DFT results

rVV10 run on monoclinic PbCl4 (space group C2/c, no. 15), at 1.5 GPa (remark: without LO-TO splitting) finished: top zone-centre optical mode = 313 cm⁻¹